[SevenNet-0 (machine-learned potential)] tetragonal InRh2Mn (No. 123), -2% biaxial strain in the (001) plane: energy relative to the unstrained structure = 3.724 meV atom⁻¹, average in-plane stress (σxx + σyy)/2 (tensile > 0) = -1.744 GPa
[DFT (r2SCAN)] TaRuCo2 (P4/mmm) (remark: without LO-TO splitting): maximum zone-center phonon frequency (no LO-TO splitting) = 244 cm⁻¹
[DFT-PBEsol] rhombohedral BC2V6 (No. 148), -1% biaxial strain in the (0001) plane: calculated band gap Eg = 0.00 eV
[DFT (LDA)] cubic RhW2Ta (No. 225): density of states within about 0.2 eV of the Fermi energy = 1.402 states/eV per atom, average band velocity magnitude at EF = 2.649 10⁵ m/s